First-principles data

We ran hybrid DFT (HSE06) on a Sr atom occupying a Hf lattice site next to a F atom occupying an O lattice site in ferroelectric orthorhombic HfO2 (charge 0, spin 1/2, on the O site with 3 Hf at a mean 2.10 Å, about C1 symmetry, nucleus: Sr with 7 O at 2.31 to 3.04 Å and 1 F at 2.44 Å, part of the defect, 2.33 Å from the atom with the most spin) (remark: this charge is never the stable one; the electron may be partly the host's own) and found that its quadrupole coupling eQVzz/h of ⁸⁷Sr is -72.2 MHz, its field-gradient asymmetry η is 0.01, its net spin on the atom (in its Voronoi cell) is 0.022 electrons, its net s spin on the atom (in its PAW sphere) is 0.007 electrons, its net p spin on the atom (in its PAW sphere) is 0.013 electrons and its net d spin on the atom (in its PAW sphere) is 0.014 electrons.